First-principles data

TPSS run on CdHgSeTe (space group No. 156), under biaxial strain of -1% in the (0001) plane finished: elastic strain energy = 1.439 meV atom⁻¹, direction-averaged in-plane stress σ_ip (positive for tension) = -0.683 GPa
r2SCAN run on Mo (space group Fm-3m) finished: cell parameter a = 3.993 Å, theoretical density = 10.01 g/cm³, average nearest-neighbor distance = 2.823 Å, shortest Mo nearest-neighbor distance = 2.823 Å [expt.: Mo (bc cubic, Im-3m): density 10.2 g/cm³ (293 K)]
MACE-MPA-0 (machine-learned potential) run on LaLuO3 (lanthanum lutetium oxide) (space group No. 167) (remark: without LO-TO splitting) finished: highest optical phonon frequency at Γ = 633 cm⁻¹
PBE run on MnFeTe2, ultrathin sheet finished: work function φ = 4.33 eV
PBE run on LiScAs2O7 (space group No. 5), +1.2% [100] uniaxial strain finished: electron band mass = 0.58 m_0
PET-OMat-S (machine-learned potential) run on TaV2W3 (space group No. 65), -1.5% [100] uniaxial strain finished: elastic strain energy = 2.630 meV atom⁻¹, uniaxial stress (+ tensile, − compressive) = -3.626 GPa
PBEsol run on MgZnO2 (space group No. 166), -2% [0001] uniaxial strain finished: cell parameter a = 3.022 Å, c-axis length = 14.33 Å, theoretical density = 5.350 g/cm³, average nearest-neighbor distance = 2.105 Å, shortest O–neighbor distance in the first coordination shell = 2.096 Å, longest center-to-vertex distance in the O coordination polyhedron = 2.133 Å
rSCAN run on BN (boron nitride) (space group No. 42) (remark: doubtful: it includes the strain energy of another functional's geometry) finished: ΔE relative to P63/mmc = -0.42 meV atom⁻¹